Q: What does DFT-r2SCAN give for an O atom (bonded to 1 In and 2 Ga; 2.44 Å from the defect) at interstitial H (charge +1; as a hydroxyl; nearest metals Ga at 2.3 Å, Ga at 2.5 Å, In at 3.2 Å, Ga at 3.4 Å and In at 3.5 Å) in amorphous InGaZnO4 (cooled at 270 K/ps) (remark: such values missed their lab check; a learned potential made the glass; includes a lasting rearrangement of the glass)?
A: The ¹⁷O quadrupole coupling C_Q (eQV_zz/h) is 4.80 MHz and the electric field gradient asymmetry parameter is 0.77.

Q: What does LAK on r²SCAN geometries give for an O atom (bonded to 2 In and 1 Ga; 3.87 Å from the defect) at an O vacancy holding one H (charge +1; as H on metal; the missing O was bonded to 1 In, 1 Ga and 2 Zn; nearest metals Ga at 1.7 Å, Zn at 2.1 Å, In at 2.5 Å, Zn at 2.8 Å and Zn at 3.5 Å) in a-InGaZnO (In:Ga:Zn = 4:2:3) (remark: such values missed their lab check; a learned potential made the glass)?
A: The ¹⁷O quadrupole coupling C_Q (eQV_zz/h) is -3.98 MHz.

Q: What does LAK on r²SCAN geometries give for an O atom (bonded to 1 In and 3 Zn; 4.00 Å from the defect) at interstitial H (charge -1; as a hydroxyl; nearest metals In at 2.5 Å, In at 2.6 Å, Zn at 2.6 Å, Zn at 2.7 Å and In at 2.9 Å) in a-InGaZnO (In:Ga:Zn = 5:1:6) (remark: such values missed their lab check; a learned potential made the glass; it may ionize in a larger cell; metals trap two of the electrons, and in HSE06 such forms are almost never as stable as charge +1; includes a lasting rearrangement of the glass)?
A: The ¹⁷O quadrupole coupling C_Q (eQV_zz/h) is -2.37 MHz.

Task: estimate the HSE06 on r²SCAN geometries result for an O atom (bonded to 2 In and 1 Ga; 3.86 Å from the defect) at interstitial H (charge +1; as a hydroxyl; nearest metals Zn at 2.5 Å, In at 2.5 Å, Zn at 2.7 Å, In at 2.8 Å and Ga at 3.5 Å) in a-InGaZnO (In:Ga:Zn = 3:1:2) (remark: such values missed their lab check; a learned potential made the glass; includes a lasting rearrangement of the glass).
Answer: ¹⁷O quadrupole coupling C_Q (eQV_zz/h) 4.87 MHz